Simulation summary

Crystal; Symmetry; Method; Result
KPbSnBr6; P-31c; r²SCAN+rVV10; volume per atom 36 Å3/atom
Mo6NbTa2W3; #71; r2SCAN; "L* 78; a* coordinate in CIELAB color space 3; b* (CIELAB color) -1; chroma C* 3"
La8IrIn2; C2/m; r2SCAN; "stiffness matrix element C11 60.5 GPa; stiffness matrix element C12 28.7 GPa; stiffness matrix element C13 32.9 GPa; stiffness matrix element C22 69.2 GPa; stiffness matrix element C23 28.0 GPa; stiffness matrix element C33 77.6 GPa"
Cr3AsN; I4/mcm; r2SCAN; "magnetization 0.21 T; spin polarisation at the Fermi level -13 %"